* sodium bismuth disulfide (R-3m, No. 166), at 4.5 GPa: PBE+D3 isotropic shear modulus μ (Hill approximation) 34.02 GPa, E_VRH 86.39 GPa, c11 118.0 GPa, c12 38.11 GPa, c13 44.80 GPa
* titanium(IV) telluride (P6_3/mmc, No. 194): rev-vdW-DF2 isotropic shear modulus μ (Hill approximation) 13.76 GPa, E_VRH 36.28 GPa, c11 77.46 GPa, c12 27.04 GPa, c13 15.88 GPa, c33 43.02 GPa
* LaScTa2O8 (P2): MACE-MPA-0 (machine-learned potential) isotropic shear modulus μ (Hill approximation) 42.47 GPa, E_VRH 115.5 GPa, ν (Hill average) 0.359, polycrystalline longitudinal elastic wave velocity vl 5.224 km s⁻¹, polycrystalline transverse sound velocity 2.449 km s⁻¹, θD^el 347.6 K
* AlAsBN (P-6m2, No. 187): PET-MAD-S 1.6+D3(BJ) (machine-learned potential) isotropic shear modulus μ (Hill approximation) 42.78 GPa, E_VRH 107.8 GPa, c11 416.4 GPa, c12 151.4 GPa, c13 -6.87 GPa, c33 26.71 GPa
* AgAu2InSn (P-6m2, No. 187): MACE-MPA-0 (machine-learned potential) isotropic shear modulus μ (Hill approximation) 7.29 GPa, E_VRH 21.07 GPa, c11 64.90 GPa, c12 62.42 GPa, c13 54.77 GPa, c33 104.6 GPa
* H4SnZr (R-3m, No. 166): MACE-MPA-0 (machine-learned potential) isotropic shear modulus μ (Hill approximation) 45.08 GPa, E_VRH 116.9 GPa, c11 192.0 GPa, c12 102.6 GPa, c13 38.23 GPa, c33 146.9 GPa
* Ge3Si2Sn5 (Cm, No. 8): PET-OMat-S (machine-learned potential) isotropic shear modulus μ (Hill approximation) 30.74 GPa, E_VRH 75.56 GPa
* IrMoO5 (Amm2): SevenNet-0 (machine-learned potential) isotropic shear modulus μ (Hill approximation) 41.36 GPa, E_VRH 115.1 GPa
* rock-salt ZrN (Fm-3m): MACE-MPA-0 (machine-learned potential) isotropic shear modulus μ (Hill approximation) 127.1 GPa, E_VRH 326.0 GPa, c11 482.8 GPa, c12 133.6 GPa, c44 102.6 GPa, ν (Hill average) 0.283 [experimental value: shear modulus = 160 GPa, Young's modulus = 510 GPa (fcc), C11 = 471 GPa (rock salt), C12 = 88 GPa (rock salt), C44 = 138 GPa (rock salt), Poisson's ratio = 0.25]
* Cd3Hg2SSe5Zn (P3m1, No. 156): PBE (remark: doubtful) isotropic shear modulus μ (Hill approximation) 13.33 GPa, E_VRH 36.45 GPa, c11 60.42 GPa, c12 39.90 GPa, c13 32.38 GPa, c33 82.05 GPa
* AgCu2In (Pm, No. 6): SevenNet-l3i5 (machine-learned potential) isotropic shear modulus μ (Hill approximation) 19.03 GPa, E_VRH 53.65 GPa, ν (Hill average) 0.410, polycrystalline longitudinal elastic wave velocity vl 3.697 km s⁻¹, polycrystalline transverse sound velocity 1.446 km s⁻¹, θD^el 193.8 K
* InAu2Sb3 (Imm2): PET-MAD-S 1.6 (machine-learned potential) isotropic shear modulus μ (Hill approximation) 12.08 GPa, E_VRH 33.99 GPa
* AsGa3PSb (Imm2, No. 44): PET-MAD-S 1.6+D3(BJ) (machine-learned potential) isotropic shear modulus μ (Hill approximation) 40.29 GPa, E_VRH 100.0 GPa, ν (Hill average) 0.242, HV (empirical estimate) 6.083 GPa, polycrystalline longitudinal elastic wave velocity vl 4.787 km s⁻¹, polycrystalline transverse sound velocity 2.794 km s⁻¹
* Ta2NbCN2 (Cm): PET-OMat-S (machine-learned potential) isotropic shear modulus μ (Hill approximation) 168.4 GPa, E_VRH 423.9 GPa, highest zone-center phonon frequency of the computed cell 756.6 1/cm, energy per atom referenced to the Amm2 atomic arrangement -2.393 meV per atom
* GaO3Sc (Pm-3m, No. 221): PBEsol isotropic shear modulus μ (Hill approximation) 95.24 GPa, E_VRH 246.7 GPa, c11 369.6 GPa, c12 116.0 GPa, c44 78.55 GPa
* SSe3Zr2 (P3m1, No. 156), on the lattice of Sn2SSe3: MACE-MPA-0+D3(BJ) (machine-learned potential) isotropic shear modulus μ (Hill approximation) 20.50 GPa, E_VRH 48.54 GPa, c11 100.3 GPa, c12 11.97 GPa, c13 1.90 GPa, c33 33.06 GPa
* BaHf2O6Sr (Fm-3m, No. 225): MACE-MPA-0+D3(BJ) (machine-learned potential) isotropic shear modulus μ (Hill approximation) 102.2 GPa, E_VRH 254.9 GPa, c11 332.9 GPa, c12 85.19 GPa, c44 89.93 GPa, ν (Hill average) 0.247
* Ga2InO6Y (R3, No. 146): MACE-MPA-0 (machine-learned potential) isotropic shear modulus μ (Hill approximation) 62.27 GPa, E_VRH 162.4 GPa, c11 270.3 GPa, c12 136.5 GPa, c13 76.93 GPa, c33 174.8 GPa
* rocksalt indium mononitride, on the lattice of HfN: LDA isotropic shear modulus μ (Hill approximation) 152.6 GPa, E_VRH 392.5 GPa, c11 522.5 GPa, c12 197.2 GPa, c44 146.2 GPa
* AlGaInN3 (Cc, No. 9): MACE-MPA-0 (machine-learned potential) isotropic shear modulus μ (Hill approximation) 86.24 GPa, E_VRH 219.8 GPa, highest zone-center phonon frequency of the computed cell 682.5 1/cm, energy difference ΔE with respect to the Cm arrangement having 71% dissimilar-atom pairs 0.387 meV per atom, ν (Hill average) 0.274, HV (empirical estimate) 13.02 GPa
* CoCuFe (P3m1, No. 156): MACE-MPA-0 (machine-learned potential) isotropic shear modulus μ (Hill approximation) 54.27 GPa, E_VRH 145.0 GPa, c11 256.4 GPa, c12 113.9 GPa, c13 82.43 GPa, c33 261.2 GPa
* BaCaAl8 (Cmmm): MACE-MPA-0 (machine-learned potential) isotropic shear modulus μ (Hill approximation) 26.55 GPa, E_VRH 68.49 GPa
* MoN2W (P3m1, No. 156): PET-OMAD-S (machine-learned potential) isotropic shear modulus μ (Hill approximation) 64.07 GPa, E_VRH 178.3 GPa, c11 306.9 GPa, c12 198.2 GPa, c13 256.0 GPa, c33 618.5 GPa
* zirconium orthogermanate (P2_1, No. 4): PBE isotropic shear modulus μ (Hill approximation) 56.52 GPa, E_VRH 153.3 GPa, ν (Hill average) 0.356, polycrystalline longitudinal elastic wave velocity vl 6.627 km s⁻¹, polycrystalline transverse sound velocity 3.135 km s⁻¹
* AlAs3Ga2 (I-4m2, No. 119), on the lattice of In2AlAs3: PBE isotropic shear modulus μ (Hill approximation) 32.31 GPa, E_VRH 70.73 GPa, c11 75.45 GPa, c12 0.39 GPa, c13 11.53 GPa, c33 63.89 GPa
* N2NbZr (P3m1, No. 156): PET-MAD-S 1.6 (machine-learned potential) isotropic shear modulus μ (Hill approximation) 102.5 GPa, E_VRH 267.9 GPa, c11 356.2 GPa, c12 143.5 GPa, c13 186.2 GPa, c33 327.3 GPa
* InN2Sc (P3m1, No. 156): BLYP isotropic shear modulus μ (Hill approximation) 50.45 GPa, E_VRH 132.6 GPa, c11 199.4 GPa, c12 93.25 GPa, c13 79.25 GPa
* AlInN2 (R-3m, No. 166), on the lattice of ScAlN2: PET-OMat-S (machine-learned potential) isotropic shear modulus μ (Hill approximation) 153.2 GPa, E_VRH 386.6 GPa, c11 473.9 GPa, c12 188.1 GPa, c13 132.6 GPa, c33 584.7 GPa
* CdSb4Zn (F222, No. 22): PET-OMat-S (machine-learned potential) isotropic shear modulus μ (Hill approximation) 15.75 GPa, E_VRH 40.25 GPa, ν (Hill average) 0.278, polycrystalline longitudinal elastic wave velocity vl 2.924 km s⁻¹, polycrystalline transverse sound velocity 1.622 km s⁻¹, θD^el 171.7 K
* Co9Cu5 (P3m1, No. 156): PET-OMat-S (machine-learned potential) isotropic shear modulus μ (Hill approximation) 71.46 GPa, E_VRH 187.9 GPa, c11 287.1 GPa, c12 140.5 GPa, c13 91.60 GPa, c33 303.6 GPa
* C2NbW (P4/mmm, No. 123), on the lattice of TaNbC2: PET-OMat-S (machine-learned potential) isotropic shear modulus μ (Hill approximation) 147.6 GPa, E_VRH 373.9 GPa, c11 458.7 GPa, c12 215.3 GPa, c13 133.3 GPa, c33 523.7 GPa
* BaBiNaO6Ti (F-43m, No. 216): PBE isotropic shear modulus μ (Hill approximation) 65.95 GPa, E_VRH 169.9 GPa, c11 259.1 GPa, c12 71.14 GPa, c44 51.87 GPa